Calculations on Y5Se6 [C2/m] with r2SCAN+rVV10 yield a C11 of 123 GPa, a C12 of 32.2 GPa, a C13 of 49.1 GPa, a C22 of 124 GPa, a C23 of 49.1 GPa and a C33 of 107 GPa. Calculations on C7H4OCl2 [P21] with r2SCAN+rVV10 yield a C11 of 16.5 GPa, a C12 of 7.7 GPa, a C13 of 7.6 GPa, a C22 of 32.2 GPa, a C23 of 14.1 GPa and a C33 of 17.2 GPa. With r²SCAN, we obtain for BaLaInO4 [Pca21] a C11 of 163 GPa, a C12 of 82.6 GPa, a C13 of 101 GPa, a C22 of 155 GPa, a C23 of 75.3 GPa and a C33 of 159 GPa. With r²SCAN, we obtain for TiTaNb2Mo [P21/m] a C46 of -9.1 GPa. With r2SCAN+rVV10, we obtain for C12H12CdI2N6 [P-1] a C11 of 22.9 GPa, a C12 of 11.3 GPa, a C13 of 9.2 GPa, a C22 of 25.1 GPa, a C23 of 15.2 GPa and a C33 of 46.1 GPa. Calculations on Y4Rh7Sb6 [Im-3m] with r²SCAN yield a C11 of 198 GPa, a C12 of 96.9 GPa and a C44 of 66.7 GPa. With r²SCAN, we obtain for Ca3Zn4Si4 [Immm] a C11 of 164 GPa, a C12 of 25.5 GPa, a C13 of 39.0 GPa, a C22 of 110 GPa, a C23 of 30.7 GPa and a C33 of 173 GPa. With r2SCAN+U, we obtain for Mg3Mn3O4(BO3)2 [P1] a C45 of 1.2 GPa, a C46 of 3.0 GPa and a C56 of 9.3 GPa. With r²SCAN, we obtain for Hg2P3Cl [C2/c] a C11 of 95.3 GPa, a C12 of 61.3 GPa, a C13 of 38.4 GPa, a C22 of 95.4 GPa, a C23 of 36.8 GPa and a C33 of 71.6 GPa. With r²SCAN, we obtain for LaYPtZn [Amm2] a C11 of 103 GPa, a C12 of 60.6 GPa, a C13 of 63.2 GPa, a C22 of 80.8 GPa, a C23 of 63.3 GPa and a C33 of 96.3 GPa. With r²SCAN, we obtain for Mg3Zn4Ga4 [Immm] a C44 of 40.0 GPa, a C55 of 12.8 GPa and a C66 of 12.0 GPa. Calculations on Y4ZnGe3 [Pmm2] with r²SCAN yield a C44 of 51.5 GPa, a C55 of 42.3 GPa and a C66 of 84.1 GPa.